r2SCAN+rVV10 run on 1T-CoSe2, sheet, number of layers: 2 finished: density of states N(E) averaged over approximately EF ± 0.2 eV = 0.616 states/eV per atom
DFT (PBEsol) run on SrPd2GeP (space group I4mm), neutral Ge vacancy, 25-atom supercell, referenced to the pure elements finished: ΔEf = 1.46 eV
DFT (r2SCAN) run on WMo3Se5Te3 (space group Pm), neutral W-on-Te antisite defect (site 3 of 3), 24-atom supercell, referenced to the pure elements (remark: doubtful: it includes the strain energy of another functional's geometry) finished: ΔEf = 5.04 eV
DFT (r2SCAN) run on TaMo (space group P4mm), (110) surface, 6.8 Å film finished: work function φ = 4.69 eV
hybrid DFT (HSE06) run on ScTaO4 (space group Pmn21), (100) surface, 7.8 Å film finished: calculated direct gap Eg,dir = 6.088 eV
SevenNet-l3i5 (machine-learned potential) run on Mo6SnSe8 (space group R-3), neutral Mo interstitial, 30-atom cell, from the pure elements finished: ΔEf = 1.20 eV
DFT (r2SCAN) run on HfPtPb, (110) film, about 11 Å thick finished: work function φ = 4.25 eV
hybrid DFT (HSE06) run on CrMnFeGa (space group F-43m), W on the Mn site, substitution level 1/8 (remark: doubtful: it includes the strain energy of another functional's geometry) finished: energy of substitution = 0.20 eV
SevenNet-0 (machine-learned potential) run on TlFeBr3 (space group Pnma) finished: mean atomic volume = 29.3 Å3/atom
hybrid DFT (HSE06) run on ZnInF5 (space group C2/c), O on the F site (site 1 of 3), substitution level 1/20 finished: a = 8.784 Å, lattice parameter b = 6.520 Å, unit-cell parameter c = 7.392 Å, average of the 3 shortest interatomic distances from the doping site = 2.072 Å, change in average atomic volume = 0.563 %
DFT (PBEsol) run on LaY4Ag (space group P4/mmm), (110) facet, 10.1 Å thick finished: specific surface energy = 0.97 J m-2
DD-RSH-CAM run on Ga2SSe2 (space group I41md) finished: calculated largest energy gap near the Fermi level = 3.468 eV, calculated occupied-unoccupied gap = 3.468 eV
mTASK run on In2GaAlP4 (space group Pc), neutral P vacancy (next to 1 Al, 2 Ga and 1 In), 32-atom host supercell finished: total magnetization of the cell = 1 Bohr magnetons, maximum spin magnetic moment on a single atom = 0.232 Bohr magnetons
DFT (PBEsol) run on CaAgF3 (space group R3c), neutral Cu interstitial, 30-atom supercell, referenced to the pure elements finished: ΔEf = 2.35 eV
SCAN+rVV10 run on Rb2PdI6 (space group Fm-3m), (111) surface, 19.1 Å film finished: calculated VBM–CBM gap = 0.25 eV
DFT (r2SCAN) run on Fr2PdBr6 (space group Fm-3m), Co on the Pd site, substitution level 1/4 finished: total magnetization of the cell = 1 Bohr magnetons